{"compound": "amorphous InGaZnO4 of low density (4.75 g/cm³)", "system": "In atom (bonded to 4 O; 3.39 Å from the defect) at interstitial H (charge -1; as H on metal; nearest metals Zn at 1.7 Å, In at 1.8 Å, Zn at 2.9 Å, In at 3.2 Å and Ga at 3.3 Å)", "method": "r2SCAN", "remark": "such values missed their lab check, which had only other elements; a learned potential made the glass; usually not the lowest form at this charge; the sign means little, as η is near 1", "quadrupole coupling C_Q of ¹¹⁵In [MHz]": 218, "field-gradient asymmetry η": 0.96}
{"compound": "non-crystalline In–Ga–Zn oxide with [In]:[Ga]:[Zn] = 2:1:1", "system": "In atom (bonded to 6 O at 2.17 to 2.59 Å), melt-quench model no. 7, without defects", "method": "r2SCAN", "remark": "such values missed their lab check, which had only other elements; a learned potential made the glass", "quadrupole coupling C_Q of ¹¹⁵In [MHz]": 164, "field-gradient asymmetry η": 0.89}